Computed values

| formula | symmetry | case | functional | remark | result |
|---|---|---|---|---|---|
| 4H-SiC | P63mc | Ca on C's site, 4H polytype, hexagonal (h) C site, charge -1, 1 unpaired electron, Ca relaxed off the site, no free-carrier scattering, 1e20 defects/cm³, averaged over directions | r2SCAN + T-matrix and Boltzmann transport | this method missed its lab check on dopants that give free carriers; the defect's scattering is probably a little low; leaves out scattering by the defect's spin or reorientation; rough, as an atom is too loosely held to be harmonic; its structure depends on the supercell's size | lattice thermal conductivity κL at 300 K including only the force-constant perturbation of the defect 175 W/m-K |
| dissociation of Ta(SH)5⁺ into Ta(SH)4 and SH⁺ in the gas phase | - | - | ωB97M-V//ωB97X-D3(BJ) | not checked against measurements | D(0 K) 4.37 eV |
| perovskite-type SrTiO3 in which lanthanum replaces 1 of the strontium atoms and aluminum replaces 1 of the titanium atoms in 4 formula units | - | lowest arrangement found, (001) film at 0% biaxial strain, space group P1, pseudocubic axes a ≤ b, single domain at 0 K and fixed strain | PBEsol | the same calculation in r2SCAN+rVV10 missed its lab check; for one orientation of the dopants; the cell is polar, so this may be a frozen ferroelectric's response; r2SCAN+rVV10 missed a lab check of how strain shifts anatase's soft mode; omits the quantum motion that keeps real SrTiO3 non-polar | out-of-plane polarization change ΔP⊥ under a field of 1 MV/cm applied in the softer sense 5.77 μC/cm²; stored energy density U (E = 1 MV/cm, out of plane, softer polarity) 2.87 J/cm³ |
| solid Ga2(C5H9O2)2(Et)4 (C5H9O2 has SMILES [O-]CC1CCCO1) | - | molecular crystal, space group P21/c, 4 formula units per primitive cell, hypothetical packing copied from the Al analogue | rev-vdW-DF2 | - | crystal density 1.395 g/cc; unique-axis lattice constant 7.970 Å |
| BH3 adsorbed on bare C54-TiSi2(001) | - | coverage 0.64 per nm², intact | rev-vdW-DF2 | not checked against measurements; the slab relaxes otherwise than in r2SCAN+rVV10; may include a relaxation of the slab itself; the thin slab distorts; the surface is metastable, as it has a lower form; a bond of the surface opens | Ead referenced to 0.5 B2H6 -1.08 eV |
| fluorosilicate glass (SiOF) with 7% F (modelled as Si36F8O68) | - | reaction Si-O + HCl → Si-Cl + H-O of one molecule with one Si-O bond, at one 1.62 Å bond picked for a low product, with the attacked Si bonded to 1 F and 3 O, and the leaving O to 2 Si at an angle of 135° to the bond | PBE0-D3(BJ) on r2SCAN+rVV10 geometries | barely checked against measurements; the glass is a bond-switching model; probably about 0.2 eV too low, to judge by coupled cluster on molecules | saddle-point energy (isolated molecule + pristine glass taken as zero) 1.23 eV; activation energy Ea from the lowest-energy pre-reaction state at the bond 1.61 eV |
| an N dangling bond (backed by three Ga) with S in place of the N near the interface of Al2O3 on Al0.25Ga0.75N(0001) | - | 1.2 Å into the Al0.25Ga0.75N from interface 2, the N face, (000-1), of Al0.25Ga0.75N against Al2O3 | HISS | one site in one model; not checked against measurements | passivation reaction energy (negative if exothermic) exchanging atoms with orthorhombic S8 and N2 molecules (Fermi level at mid-gap of Al0.25Ga0.75N) -2.02 eV |
| amorphous SiO2 with 4.1 OH per nm² | - | MoOCl4 adsorbed on a full inhibitor layer of trimethoxy(propyl)silane (bound by Si(nPr)(OMe)3 + H* → SiC5H13O2* + CH4O; 2.8 per nm²), 1.45 nm² cell | r2SCAN+rVV10 | not checked against measurements; one patch of a glass that a learned potential made; the slab has a lower form | ΔE_ads for the molecularly adsorbed state (negative = stable) -0.53 eV |
| an intermediate of the gas-phase ligand exchange NbCl5 + Al(C2H5)3 → Nb(C2H5)Cl4 + Al(C2H5)2Cl | - | singlet, with both the old and the new bonds | ωB97X-D3(BJ) | - | length of the Nb–Cl bond that is cleaved in the reaction 2.54 Å; MBO of the Nb–Cl bond that breaks in the reaction 0.63; length of the Al–C bond that is cleaved in the reaction 2.16 Å; MBO of the Al–C bond that breaks in the reaction 0.43; d(Nb–C) for the bond formed by the reaction 2.37 Å; Nb-C MBO (bond formed on reaction) 0.67 |
| antiparallel SnSe2 (top)/HfSe2 (bottom) bilayer during a lateral shift from AbC AcB to AbC BaC stacking | - | sites lettered from the bottom, anions in capitals, strained to a common lattice | optB86b-vdW | not checked against measurements | a 3.777 Å; change in the electrostatic potential rise from the vacuum below to the vacuum above -109.7 mV; magnitude of ΔP_2D/2 on switching (out-of-plane dipole per unit area) 0.485 pC/m |
| Al3Hf | I4/mmm | interstitial Hf, in an open site, not as a dumbbell, lowest such form found, D022 structure | r2SCAN | - | relaxation volume in a 108-site supercell 29.5 Å^3 |
| substitutional fluorine impurity (F_O) in amorphous In-Ga-Zn-O of composition In:Ga:Zn = 10:1:1 | - | at an O site originally bonded to In at 2.07 Å, In at 2.10 Å, In at 2.16 Å, Fermi level at the conduction band minimum, against ½F2 and ½O2 | HISS | a learned potential made the glass; not checked against measurements; one site in one model; the ion has left its site, so it's more like an interstitial near a neutral vacancy | E_f (q = -1) 0.55 eV |
| Hf2Si2O5N2 glass | - | reaction Hf-O + HF → Hf-F + H-O of one molecule with one Hf-O bond, at one 1.89 Å bond picked as typical, with the attacked Hf bonded to 3 O and 2 N, and the leaving O to 1 Si and 1 Hf at an angle of 157° to the bond | r2SCAN+rVV10 | not checked against measurements; a learned potential made the glass; the search is unsure in glasses with a metal | pre-reactive complex energy relative to the separated reactants (free molecule and empty glass) -0.62 eV |
| monoclinic HfO2 | P21/c | Ru on Hf's site, net spin 2 μB at charge 0 and 1 μB at charge -1 | DD-r2SCAN | the host also self-traps holes; such values missed their lab check | vertical emission energy for recombination of a valence band hole with the defect in charge state -1 2.30 eV; vertical photoionization energy for hole emission from charge state 0 4.06 eV |
| dissociation step *CH3N(CH)CH2 → *CH3NCH + *CH2 on the (111) facet of Cu | - | - | harmonic transition-state theory on r2SCAN+rVV10//rev-vdW-DF2 | the same calculation in rev-vdW-DF2 missed its lab check on barriers | log₁₀ of the forward rate constant kf (s⁻¹) at 200 °C 0.8; log₁₀ of the forward rate constant kf (s⁻¹) at 300 °C 3.0; log₁₀ of the forward rate constant kf (s⁻¹) at 400 °C 4.5; log10 kb (s⁻¹ per site, unit coverages) at 300 °C 3.7 |
| nitrogen on the oxygen site with added fluorine near the interface of a-Al2O3 on a-InGaZnO4 | - | 2.5 Å into the amorphous InGaZnO4 from interface 1 | HISS | one site in one model; shallow levels aren't counted; includes a wider rearrangement of the stack | stable charge state at the a-InGaZnO4 VBM 2 e; thermodynamically stable charge state for EF at the a-InGaZnO4 CBM -2 e |
| amorphous InGaZnO_x (In/Ga/Zn molar ratio 1/3/2) | - | O atom (bonded to 3 Ga; 3.05 Å from the defect) at an O vacancy (charge 0; the missing O was bonded to 2 In and 1 Ga; nearest metals Ga at 1.6 Å, In at 1.7 Å, In at 2.2 Å, Zn at 2.7 Å and Ga at 2.7 Å) | r2SCAN | not checked against measurements; a learned potential made the glass; with the core hole its sign may differ | O 1s binding energy shift in the initial-state approximation, relative to the O mean in the pristine film 0.16 eV; initial-state O 1s core-level binding energy shift relative to the same atom in the defect-free structure -0.20 eV |
| single gas-phase pair of neutral O and Os atoms | - | lowest electronic state found | scalar-relativistic r2SCAN | - | highest occupied molecular orbital energy at a separation of 0.5 Å -3.98 eV; highest occupied molecular orbital energy at a separation of 0.6 Å -3.37 eV; highest occupied molecular orbital energy at a separation of 0.7 Å -3.60 eV; highest occupied molecular orbital energy at a separation of 0.8 Å -4.06 eV; highest occupied molecular orbital energy at a separation of 0.9 Å -4.44 eV; highest occupied molecular orbital energy at a separation of 1 Å -4.82 eV |
| α-In2Se3/α-In2Se3 bilayer (top layer fourfold side down, bottom layer fourfold side up) undergoing interlayer translation from AcBbA BcCaB to AcBbA CaAbC | - | at +4% biaxial strain, sites lettered from the bottom, anions in capitals | r2SCAN+rVV10 | not checked against measurements; a change to the β form may be easier than sliding | sliding energy barrier 27.34 meV per unit cell; energy barrier per unit area for interlayer sliding 1.799 meV Å⁻² |
| sapphire (Al2O3) | - | platinum-on-aluminum substitution, charge -3 | r2SCAN | such values missed their lab check | initial-state O 1s core-level binding-energy shift relative to the perfect crystal (single atom 2.0 Å from the defect center, lower value of the 2 inequivalent sites at that distance) -1.47 eV; initial-state chemical shift of the oxygen 1s binding energy, referenced to the perfect lattice, for the atom with the higher value of 2 distinct kinds lying 2.0 Å from the centre of the defect -1.36 eV; ΔEB(O 1s) w.r.t. perfect bulk (initial-state approx., 1 atom, 2.4 Å from defect center) -2.16 eV; initial-state O 1s core-level binding-energy shift relative to the perfect crystal (single atom 2.7 Å from the defect center, lower value of the 2 inequivalent sites at that distance) -2.17 eV; initial-state chemical shift of the oxygen 1s binding energy, referenced to the perfect lattice, for the atom with the higher value of 2 distinct kinds lying 2.7 Å from the centre of the defect -1.43 eV; ΔEB(O 1s) w.r.t. perfect bulk (initial-state approx., 1 atom, 2.8 Å from defect center) -1.26 eV |
| single gas-phase pair of neutral Fe and Te atoms | - | lowest electronic state found, head-on collision, by centre-of-mass energy | scalar-relativistic ωB97M-V | not checked against measurements | minimum approach distance at an energy of 1 eV 1.865 Å; minimum approach distance at an energy of 3 eV 1.776 Å; minimum approach distance at an energy of 10 eV 1.604 Å; minimum approach distance at an energy of 30 eV 1.385 Å; minimum approach distance at an energy of 100 eV 1.109 Å; minimum approach distance at an energy of 300 eV 0.863 Å |
| dangling bond of Si3≡C• type near the Al2O3/4H-SiC(0001) interface | - | 1.1 Å into the 4H-SiC from interface 2, the C face, (000-1), of 4H-SiC against Al2O3, Fermi level at the VBM of 4H-SiC, against H2 molecules | HSE06 | one site in one model; not checked against measurements | E^f (q = +1), H-passivated site as reference 2.06 eV; E^f (q = 0), H-passivated site as reference 1.95 eV; E^f (q = -1), H-passivated site as reference 3.21 eV |
| gaseous GaCl3(py) | - | name: trichloro(pyridine)gallium | ωB97M-V without VV10//ωB97X-D3(BJ) | not checked against measurements | mean static electronic polarisability 19.6 Å^3 |
| rhombohedral AlLaO3 | - | vacancy on the oxygen sublattice, in its lowest form at each charge | r2SCAN | not checked against measurements | (+1/0) thermodynamic transition level above the valence band edge 3.18 eV |
| InCl3 adsorbed on bare Ir(111) | - | coverage 0.98 per nm², intact | rev-vdW-DF2 | at best metastable, as a reacted form is lower in r2SCAN+rVV10 | shortest In-Ir bond length between adsorbate and surface 2.59 Å |
| isolated Zn⁰–Zn⁰ atom pair | - | lowest electronic state found, spin-unrestricted | scalar-relativistic LDA | unlike r2SCAN's | net number of unpaired electrons at 0.45 Å 0.00; net number of unpaired electrons at 1.3 Å 0.00; net number of unpaired electrons at 1.4 Å 0.00 |
| gaseous Te(vinyl)2 | - | name: divinyltellurium | binary-encounter-Bethe (BEB) theory on Hartree-Fock orbitals with an ωB97M-V threshold | not checked against measurements | Maxwellian electron-impact ionization rate coefficient at Te = 2 eV 1e-15 m³/s; Maxwellian electron-impact ionization rate coefficient at Te = 3 eV 5.8e-15 m³/s; Maxwellian electron-impact ionization rate coefficient at Te = 5 eV 2.9e-14 m³/s; Maxwellian electron-impact ionization rate coefficient at Te = 10 eV 1.2e-13 m³/s |
| Mo((CH3)3CN)2(N(CH3)2)2 adsorbed on Mo/Si-terminated tetragonal MoSi2(110) | - | - | rev-vdW-DF2 | this method missed its lab check | adsorption energy, with more negative values meaning stronger binding -3.18 eV; ΔEf [Mo(s), CH4(g), NH3(g), H2(g) reference] 7.34 eV |
| amorphous In-Ga-O with In:Ga = 1:1 | - | O atom (bonded to 2 In and 1 Ga; to 2 In and 2 Ga without the defect; 3.87 Å from the defect) at an O vacancy holding two H (charge +2; as one H on metal and a hydroxyl; the missing O was bonded to 2 In and 1 Ga; nearest metals Ga at 1.9 Å, In at 2.3 Å, In at 2.3 Å, Ga at 3.6 Å and In at 3.7 Å) | r2SCAN | such values missed their lab check; a learned potential made the glass | ¹⁷O C_Q 5.15 MHz; asymmetry parameter of the nuclear quadrupole interaction 0.42 |
| OH-terminated disordered RuO2 layer on Ru(0001) at 3.8 OH/nm², modelling native ruthenium oxide | - | inhibitor layer of aniline (bound by aniline + OH* → C6H6N* + H2O), 1.57 nm² cell, 0.6 molecules per nm² | r2SCAN+rVV10 | one patch of a glass that a learned potential made; sensitive to the site | projected vdW area of the molecules per unit surface area, overlaps counted once 0.13; diameter of the largest opening between the molecules 10.3 Å; mean height of the topmost atoms of the molecules above the surface 5.0 Å |
| Cu2O(100) with 5.6 bridging OH per nm² (a model of copper's native oxide) | - | reaction [C5H7O2]* + Hf(NMe2)4 → NMe2* + [C5H7O2]Hf(NMe2)3* (Hf(NMe2)4 = tetrakis(dimethylamido)hafnium) at a full inhibitor layer of acetylacetone (enol) (bound by Hacac + OH* → C5H7O2* + H2O; 2.8 per nm²), 1.43 nm² cell | r2SCAN+rVV10 | not checked against measurements; from a constrained structure, not a true saddle | ΔETS (vs. separated reactants) 1.24 eV; activation energy from the adsorbed state 1.86 eV |
| *AlHI → *AlI + *H on the Al/Ir-terminated IrAl(110) facet | - | - | harmonic transition-state theory on RPBE//rev-vdW-DF2 | - | log10 kb (s⁻¹ per site, unit coverages) at 300 °C 10.9 |